DFT results

DFT-LDA predicts that Ca4Ir4Ru3Au (space group P2/m) (remark: doubtful: it includes the strain energy of another functional's geometry) has a mixing enthalpy with respect to Imma CaIrAu and Imma CaIrRu of -13.68 meV atom⁻¹.